Computed values

TiZnGa2 (space group P4/mmm) / r2SCAN / shear modulus: 77 GPa / Young's modulus E: 190 GPa
Ru5Ir (space group P-62m) / r2SCAN+rVV10 / shear modulus: 214 GPa / Young's modulus E: 535 GPa
In3AlP4 (space group I-42m) / r2SCAN+rVV10 / shear modulus: 38 GPa / Young's modulus E: 97 GPa
Tl2Ba3O6 (space group I4/mmm) / r2SCAN / shear modulus: 28 GPa / Young's modulus E: 75 GPa
Zr3SnO8 (space group P-43m) / PBEsol / shear modulus: 53 GPa / Young's modulus E: 148 GPa
CuMo2O7 (space group P2/c) / r2SCAN+U / shear modulus: 18 GPa / Young's modulus E: 46 GPa
(C2H7ON4)(C2N3) (space group C2/c) / r2SCAN+rVV10 / shear modulus: 8 GPa / Young's modulus E: 22 GPa
Ti2Ge3Si (space group C2221) / r2SCAN / shear modulus: 99 GPa / Young's modulus E: 237 GPa